First-principles data

At the HSEsol+SOC level, AlGaCuAu [F-43m, no. 216] shows a wavenumber of the lowest-lying optical phonon at the Brillouin zone centre (negative if imaginary) of 73.56 cm-1.
According to HISS, IrNa2F6 [P-31m, no. 162] (P = 2.5 GPa) has a maximum local spin moment of 0.653 μ_B.
According to DFT (PBEsol), Co2PtAl4 [R-3m] (remark: without LO-TO splitting) has a top zone-centre optical mode of 382 cm-1.
At the MACE-MPA-0 (machine-learned potential) level, TaWMo2Co12 [P-6m2] shows an atomic volume of 11.7 Å^3/atom.